Formula & Case & Functional & Remark & Result \\
\hline
α-cristobalite SiO$_{2}$(101) slab terminated by 4.9 single Si–OH groups per nm² of surface & etch step (*NH)2(*O)SiF + HCl(g) → (*NH)2SiClF + *OH (HCl breaking the Si-O back bond; NH in place of two of the site's O neighbours), in-plane cell area of 1.63 nm² & HSE06-D3(BJ)//r2SCAN+rVV10 with a ωB97M-V cluster correction & r2SCAN+rVV10 missed its lab check on barriers & activation barrier (from the adsorbed state) 2.02 eV; transition-state energy (relative to the separated reactants) 1.54 eV; reverse barrier 1.09 eV \\
H-Si(110) surface with each top Si atom singly terminated & etch step (*Si)(*SiH)2SiH + H2O(g) + H2O(g) → (*Si)(*SiH)2Si(OH) + H2(g) + H2O(g) (H2O replacing H, with a second H2O as the proton's relay), in-plane cell area of 1.25 nm² & HSE06-D3(BJ)//r2SCAN+rVV10 & r2SCAN+rVV10 missed its lab check on barriers & activation barrier (from the adsorbed state) 1.45 eV; transition-state energy (relative to the separated reactants) 0.96 eV; reverse barrier (from the adsorbed products) 1.75 eV \\